Computed values

TaN (P-62m) was studied in PBEsol+SOC, where its resistivity rise at 300 K equals 0.44 % per K, its resistivity at 77 K equals 1.2 μΩ cm, its resistivity of 8nm wire along best of three axes at 300 K equals 29 μΩ cm, its current weighted mean free path at 300 K equals 32 nm, its Drude lifetime at 300 K equals 41 fs and its electronic thermal conductivity by Wiedemann Franz at 300 K equals 64 W/(m K).

Nb4N5 (I4/m) was studied in DFT-r2SCAN, where its resistivity rise at 300 K equals 0.36 % per K, its resistivity at 77 K equals 23 μΩ cm, its resistivity of 8nm wire along best of three axes at 300 K equals 86 μΩ cm, its current weighted mean free path at 300 K equals 2.5 nm, its Drude lifetime at 300 K equals 1.8 fs and its electronic thermal conductivity by Wiedemann Franz at 300 K equals 6.7 W/(m K).

Within DFT-r2SCAN, SrRu2P2 (I4/mmm) is found to have a resistivity rise at 300 K of 0.38 % per K, a resistivity at 77 K of 3.5 μΩ cm, a resistivity of 8nm wire along best of three axes at 300 K of 43 μΩ cm, a current weighted mean free path at 300 K of 9.3 nm, a Drude lifetime at 300 K of 15 fs and an electronic thermal conductivity by Wiedemann Franz at 300 K of 32 W/(m K).

ZnYGe (P63/mmc) was studied in DFT-r2SCAN, where its resistivity rise at 300 K equals 0.36 % per K, its resistivity at 77 K equals 5.1 μΩ cm, its resistivity of 8nm wire along best of three axes at 300 K equals 55 μΩ cm, its current weighted mean free path at 300 K equals 13 nm, its Drude lifetime at 300 K equals 22 fs and its electronic thermal conductivity by Wiedemann Franz at 300 K equals 24 W/(m K).

Within DFT-r2SCAN, L21 InAg2Nd is found to have a resistivity rise at 300 K of 0.34 % per K, a resistivity at 77 K of 6.4 μΩ cm, a resistivity of 8nm wire along best of three axes at 300 K of 47 μΩ cm, a current weighted mean free path at 300 K of 6.9 nm, a Drude lifetime at 300 K of 8.6 fs and an electronic thermal conductivity by Wiedemann Franz at 300 K of 26 W/(m K).

η-Sn4Au (Ccce) was studied in DFT-r2SCAN, where its resistivity rise at 300 K equals 0.34 % per K, its resistivity at 77 K equals 7.3 μΩ cm, its resistivity of 8nm wire along best of three axes at 300 K equals 45 μΩ cm, its current weighted mean free path at 300 K equals 5.1 nm, its Drude lifetime at 300 K equals 5.0 fs and its electronic thermal conductivity by Wiedemann Franz at 300 K equals 23 W/(m K).

Within DFT-r2SCAN, Al2PrSi2 (P-3m1) is found to have a resistivity rise at 300 K of 0.39 % per K, a resistivity at 77 K of 2.4 μΩ cm, a resistivity of 8nm wire along best of three axes at 300 K of 24 μΩ cm, a current weighted mean free path at 300 K of 11 nm, a Drude lifetime at 300 K of 13 fs and an electronic thermal conductivity by Wiedemann Franz at 300 K of 40 W/(m K).

Within PBEsol+SOC, La2Rh2Au (Cmmm) is found to have a resistivity rise at 300 K of 0.34 % per K, a resistivity at 77 K of 14 μΩ cm, a resistivity of 8nm wire along best of three axes at 300 K of 57 μΩ cm, a current weighted mean free path at 300 K of 4.0 nm, a Drude lifetime at 300 K of 6.9 fs and an electronic thermal conductivity by Wiedemann Franz at 300 K of 12 W/(m K).

Within PBEsol+SOC, hP12-WB2 (P63/mmc) is found to have a resistivity rise at 300 K of 0.43 % per K, a resistivity at 77 K of 1.3 μΩ cm, a current weighted mean free path at 300 K of 9.9 nm, a Drude lifetime at 300 K of 14 fs, an electronic thermal conductivity by Wiedemann Franz at 300 K of 61 W/(m K) and a plasma energy of 5.5 eV.

Ti3N (P6322) was studied in DFT-r2SCAN, where its resistivity rise at 300 K equals 0.39 % per K, its resistivity at 77 K equals 10 μΩ cm, its resistivity of 8nm wire along best of three axes at 300 K equals 65 μΩ cm, its current weighted mean free path at 300 K equals 4.6 nm, its Drude lifetime at 300 K equals 16 fs and its electronic thermal conductivity by Wiedemann Franz at 300 K equals 8.5 W/(m K).

Within DFT-r2SCAN, Zn2Sm (Imma) is found to have a resistivity rise at 300 K of 0.35 % per K, a resistivity at 77 K of 11 μΩ cm, a resistivity of 8nm wire along best of three axes at 300 K of 62 μΩ cm, a current weighted mean free path at 300 K of 2.8 nm, a Drude lifetime at 300 K of 5.7 fs and an electronic thermal conductivity by Wiedemann Franz at 300 K of 13 W/(m K).

Within DFT-r2SCAN, A15 SnTa3 is found to have a resistivity rise at 300 K of 0.35 % per K, a resistivity at 77 K of 31 μΩ cm, a resistivity of 8nm wire along best of three axes at 300 K of 160 μΩ cm, a current weighted mean free path at 300 K of 0.85 nm, a Drude lifetime at 300 K of 2.1 fs and an electronic thermal conductivity by Wiedemann Franz at 300 K of 4.9 W/(m K).

B2 RuGa (Pm-3m) was studied in DFT-r2SCAN, where its resistivity rise at 300 K equals 0.35 % per K, its resistivity at 77 K equals 1.8 μΩ cm, its resistivity of 8nm wire along best of three axes at 300 K equals 16 μΩ cm, its current weighted mean free path at 300 K equals 6.0 nm, its Drude lifetime at 300 K equals 8.0 fs and its electronic thermal conductivity by Wiedemann Franz at 300 K equals 70 W/(m K).

RhMoTa2 (Fm-3m) was studied in DFT-r2SCAN, where its resistivity rise at 300 K equals 0.36 % per K, its resistivity at 77 K equals 5.2 μΩ cm, its resistivity of 8nm wire along best of three axes at 300 K equals 41 μΩ cm, its current weighted mean free path at 300 K equals 3.3 nm, its Drude lifetime at 300 K equals 5.7 fs and its electronic thermal conductivity by Wiedemann Franz at 300 K equals 24 W/(m K).

ZnPt3Ca2 (R-3m) was studied in PBEsol+SOC, where its resistivity rise at 300 K equals 0.35 % per K, its resistivity at 77 K equals 3.4 μΩ cm, its resistivity of 8nm wire along best of three axes at 300 K equals 29 μΩ cm, its current weighted mean free path at 300 K equals 13 nm, its Drude lifetime at 300 K equals 22 fs and its electronic thermal conductivity by Wiedemann Franz at 300 K equals 41 W/(m K).

IrCa6Sr2 (Fm-3m) was studied in DFT-r2SCAN, where its resistivity rise at 300 K equals 0.35 % per K, its resistivity at 77 K equals 5.1 μΩ cm, its resistivity of 8nm wire along best of three axes at 300 K equals 61 μΩ cm, its current weighted mean free path at 300 K equals 13 nm, its Drude lifetime at 300 K equals 31 fs and its electronic thermal conductivity by Wiedemann Franz at 300 K equals 29 W/(m K).

Within PBEsol+SOC, Al3Au4 (I4/mmm) is found to have a resistivity rise at 300 K of 0.35 % per K, a resistivity at 77 K of 4.5 μΩ cm, a resistivity of 8nm wire along best of three axes at 300 K of 37 μΩ cm, a current weighted mean free path at 300 K of 12 nm, a Drude lifetime at 300 K of 12 fs and an electronic thermal conductivity by Wiedemann Franz at 300 K of 36 W/(m K).

Within DFT-r2SCAN, NiMoP (P-62m) is found to have a resistivity rise at 300 K of 0.39 % per K, a resistivity at 77 K of 11 μΩ cm, a resistivity of 8nm wire along best of three axes at 300 K of 120 μΩ cm, a current weighted mean free path at 300 K of 2.5 nm, a Drude lifetime at 300 K of 7.1 fs and an electronic thermal conductivity by Wiedemann Franz at 300 K of 7.7 W/(m K).

Within DFT-r2SCAN, RhLaAs (I41md) is found to have a resistivity rise at 300 K of 0.35 % per K, a resistivity at 77 K of 17 μΩ cm, a resistivity of 8nm wire along best of three axes at 300 K of 85 μΩ cm, a current weighted mean free path at 300 K of 2.9 nm, a Drude lifetime at 300 K of 6.4 fs and an electronic thermal conductivity by Wiedemann Franz at 300 K of 8.8 W/(m K).

Within DFT-r2SCAN, Ni2Si (Pmmn) is found to have a resistivity rise at 300 K of 0.38 % per K, a resistivity at 77 K of 1.5 μΩ cm, a resistivity of 8nm wire along best of three axes at 300 K of 20 μΩ cm, a current weighted mean free path at 300 K of 13 nm, a Drude lifetime at 300 K of 23 fs and an electronic thermal conductivity by Wiedemann Franz at 300 K of 63 W/(m K).

In2Au (Fm-3m) was studied in PBEsol+SOC, where its resistivity rise at 300 K equals 0.34 % per K, its resistivity at 77 K equals 1.8 μΩ cm, its resistivity of 8nm wire along best of three axes at 300 K equals 21 μΩ cm, its current weighted mean free path at 300 K equals 14 nm, its Drude lifetime at 300 K equals 11 fs and its electronic thermal conductivity by Wiedemann Franz at 300 K equals 85 W/(m K).

Al16Pd7Ti6 (Fm-3m) was studied in DFT-r2SCAN, where its resistivity rise at 300 K equals 0.36 % per K, its resistivity at 77 K equals 15 μΩ cm, its resistivity of 8nm wire along best of three axes at 300 K equals 130 μΩ cm, its current weighted mean free path at 300 K equals 5.3 nm, its Drude lifetime at 300 K equals 8.3 fs and its electronic thermal conductivity by Wiedemann Franz at 300 K equals 9.0 W/(m K).

Within DFT-r2SCAN, AlPtHf (P-62m) is found to have a resistivity rise at 300 K of 0.35 % per K, a resistivity at 77 K of 12 μΩ cm, a resistivity of 8nm wire along best of three axes at 300 K of 39 μΩ cm, a current weighted mean free path at 300 K of 3.1 nm, a Drude lifetime at 300 K of 6.2 fs and an electronic thermal conductivity by Wiedemann Franz at 300 K of 12 W/(m K).

B2 NiSi (Pm-3m) was studied in DFT-r2SCAN, where its resistivity rise at 300 K equals 0.36 % per K, its resistivity at 77 K equals 3.5 μΩ cm, its resistivity of 8nm wire along best of three axes at 300 K equals 32 μΩ cm, its current weighted mean free path at 300 K equals 6.6 nm, its Drude lifetime at 300 K equals 7.3 fs and its electronic thermal conductivity by Wiedemann Franz at 300 K equals 38 W/(m K).

Within DFT-r2SCAN, rock-salt BiY (Fm-3m) is found to have a resistivity rise at 300 K of 0.35 % per K, a resistivity at 77 K of 4.8 μΩ cm, a resistivity of 8nm wire along best of three axes at 300 K of 99 μΩ cm, a current weighted mean free path at 300 K of 32 nm, a Drude lifetime at 300 K of 43 fs and an electronic thermal conductivity by Wiedemann Franz at 300 K of 28 W/(m K).

Within DFT-r2SCAN, TmRuGe (Pnma) is found to have a resistivity rise at 300 K of 0.35 % per K, a resistivity at 77 K of 12 μΩ cm, a resistivity of 8nm wire along best of three axes at 300 K of 53 μΩ cm, a current weighted mean free path at 300 K of 2.5 nm, a Drude lifetime at 300 K of 7.0 fs and an electronic thermal conductivity by Wiedemann Franz at 300 K of 11 W/(m K).

Within DFT-r2SCAN, SrPdGe3 (I4mm) is found to have a resistivity rise at 300 K of 0.35 % per K, a resistivity at 77 K of 3.8 μΩ cm, a resistivity of 8nm wire along best of three axes at 300 K of 33 μΩ cm, a current weighted mean free path at 300 K of 7.7 nm, a Drude lifetime at 300 K of 8.4 fs and an electronic thermal conductivity by Wiedemann Franz at 300 K of 35 W/(m K).

Within DFT-r2SCAN, Ag2LaSi2 (I4/mmm) is found to have a resistivity rise at 300 K of 0.37 % per K, a resistivity at 77 K of 2.2 μΩ cm, a resistivity of 8nm wire along best of three axes at 300 K of 35 μΩ cm, a current weighted mean free path at 300 K of 15 nm, a Drude lifetime at 300 K of 18 fs and an electronic thermal conductivity by Wiedemann Franz at 300 K of 50 W/(m K).

Within PBEsol+SOC, FeSi-type ZrSb is found to have a resistivity rise at 300 K of 0.36 % per K, a resistivity at 77 K of 3.1 μΩ cm, a resistivity of 8nm wire along best of three axes at 300 K of 42 μΩ cm, a current weighted mean free path at 300 K of 9.7 nm, a Drude lifetime at 300 K of 17 fs and an electronic thermal conductivity by Wiedemann Franz at 300 K of 36 W/(m K).

D022 Al3Hf was studied in DFT-r2SCAN, where its resistivity rise at 300 K equals 0.39 % per K, its resistivity at 77 K equals 1.0 μΩ cm, its resistivity of 8nm wire along best of three axes at 300 K equals 27 μΩ cm, its current weighted mean free path at 300 K equals 17 nm, its Drude lifetime at 300 K equals 21 fs and its electronic thermal conductivity by Wiedemann Franz at 300 K equals 77 W/(m K).

Within DFT-r2SCAN, Pt2LaB (P6222) is found to have a resistivity rise at 300 K of 0.36 % per K, a resistivity at 77 K of 9.7 μΩ cm, a resistivity of 8nm wire along best of three axes at 300 K of 56 μΩ cm, a current weighted mean free path at 300 K of 6.3 nm, a Drude lifetime at 300 K of 14 fs and an electronic thermal conductivity by Wiedemann Franz at 300 K of 15 W/(m K).

Within PBEsol+SOC, Ta2Se (P4/nmm) is found to have a resistivity rise at 300 K of 0.35 % per K, a resistivity at 77 K of 25 μΩ cm, a resistivity of 8nm wire along best of three axes at 300 K of 160 μΩ cm, a current weighted mean free path at 300 K of 3.3 nm, a Drude lifetime at 300 K of 6.9 fs and an electronic thermal conductivity by Wiedemann Franz at 300 K of 5.3 W/(m K).